Calculated properties

DFT-r2SCAN run on MnGe₇SeTe₇ (space group Cm) (remark: doubtful) finished: direction-averaged hole mass mh (harmonic mean) = 0.205 m0
DFT-HSE06 run on U₄Te₃O₄ (space group I4/mmm) (remark: doubtful) finished: N(E) within ~0.4 eV of EF = 0.460 states/eV per atom, spin polarization ratio near the Fermi energy = 96.91 %
DFT-PBEsol run on Cu₂AlGaSe₄ (space group I-4) finished: enthalpy of formation = -0.5 eV atom⁻¹
DFT-HSE06 run on KNaPH (space group P3m1), [11-20] axis strained uniaxially by -1.5% finished: CBM effective mass = 0.29 m0
r2SCAN+D3(BJ)-ATM run on C₁₃H₉BrN₂O₂Se (space group P2₁/c) finished: CBM effective mass = 5.74 m0
SOGGA run on BeCu2GeS4 (space group I-4) finished: volume = 17 Å3/atom
SCAN run on CaFeOTe (space group P2₁/m), +2% (001) biaxial strain finished: calculated VBM–CBM gap = 1.5 eV
DFT (LDA) run on ZnRhCo₂C (space group P4/mmm) (remark: doubtful: it includes the strain energy of another functional's geometry) finished: enthalpy of formation = -0.1 eV atom⁻¹
PET-OMat-S (machine-learned potential) run on HfVPd₁₀ (space group C2/m) finished: enthalpy of formation = -0.4 eV atom⁻¹
DFT-HSE06 run on Li₅PO₅ (space group C2/m) finished: average P-site bond length (6 nearest neighbors) = 1.749 Å
DFT-PBEsol run on BaAg₂GeSe₂Te₂ (space group Fmm2) finished: volume = 28 Å3/atom
HISS run on BaCr₂O₅ (space group Pmmn), [001] axis strained by +4.5%, remaining dimensions unchanged finished: total magnetic moment per atom = 0.0 Bohr magnetons per atom
SCAN+rVV10 run on BiZnPTe (space group R-3m) (remark: doubtful: it includes the strain energy of another functional's geometry) finished: enthalpy of formation = -0.1 eV atom⁻¹
DFT-HSE06 run on Ca₂Ir₄InGe₃ (space group P-4m2), [001] axis strained uniaxially by -3.6% finished: volume = 19 Å3/atom
DFT-PBEsol run on rhombohedral Ba₂BiTaO₆, [11-20] axis strained uniaxially by -2.4% (remark: doubtful: the cells may differ in a second way, such as a distortion that only some of them made, so their differences needn't come from the stated change) finished: direction-averaged hole mass mh (harmonic mean) = 0.417 m0, E(ε) − E(0) = -0.029 meV/atom, longitudinal stress in uniaxial tension (+) or compression (−) = -1.329 GPa
rMGGAC run on C₆H₁₂N₂S₄ (space group P-1) finished: calculated minimum vertical band gap = 0.923 eV
DFT-r2SCAN run on rock-salt tin monoselenide, +1.5% (111) biaxial strain finished: E(ε) − E(0) = 2.610 meV/atom, avg. in-plane stress (+ = tension) = 1.143 GPa
DFT-r2SCAN run on Cd₂PbS₃ (space group I4/mmm) finished: enthalpy of formation = -0.7 eV atom⁻¹
rev-vdW-DF2 run on PdNb2S6 (space group C2/m) finished: N(E) within ~0.2 eV of EF = 0.169 states/eV per atom
DFT-PBEsol run on CeNiAlGa₃ (space group Cmcm) finished: density ρ = 7.119 g/cc, mean NN distance = 2.528 Å, a-axis lattice constant = 4.086 Å, unit cell dimension b = 15.40 Å, cell length c = 6.451 Å, mean first-shell distance ⟨R⟩ for the Ga site = 2.803 Å
PET-OMat-S (machine-learned potential) run on In₃Sb₂As (space group I4/mmm) finished: volume = 27 Å3/atom
DFT-r2SCAN run on Ca3LaNP2 (space group Immm) finished: volume = 24 Å3/atom
DFT (LDA) run on WFe₂AuN (space group P4/mmm), keeping the CrFe₂AuN lattice finished: total magnetic moment per atom = 0.4 Bohr magnetons per atom
DFT-PBEsol run on RbCrSnSe₄ (space group P1) finished: total magnetic moment per atom = 0.4 Bohr magnetons per atom
DFT-PBEsol run on Cu₂SnBi (space group P-6m2) finished: N(E) within ~0.4 eV of EF = 0.369 states/eV per atom, energy relative to the P-3m1 ordering with 50% unlike pairs = 0.963 meV/atom
PET-OMat-S (machine-learned potential) run on LaYO₃ (lanthanum yttrium oxide) (space group R-3), at a pressure of 9 GPa finished: volume = 15 Å3/atom
DFT-PBEsol run on Fe₂YO (space group Imma), [010] axis strained uniaxially by -0.5% finished: longest O–neighbour distance in the first coordination sphere = 1.931 Å, average transverse strain = 0.212 %
EV93 run on In3Al2Sb2As3 (space group Imm2) finished: calculated minimum vertical band gap = 0.429 eV
DFT-r2SCAN run on Ba₂HfOS₃ (space group Immm), +1% (001) biaxial strain finished: calculated minimum vertical band gap = 2.080 eV
vdW-DF2 run on In2TeSe (space group P-6m2) finished: enthalpy of formation = -0.4 eV atom⁻¹
DFT (LDA) run on TiRhAgAl (space group I-4m2), keeping the TiCoAgAl lattice finished: N(E) within ~0.2 eV of EF = 0.793 states/eV per atom, mean carrier speed at the Fermi energy = 2.683 10⁵ m/s
DFT-PBEsol run on Sr₄AuIn₃ (space group Pmm2) (remark: doubtful: it relaxed to a cell whose proportions differ from the given one's by over 8%) finished: elastic Debye temperature θD = 169.1 K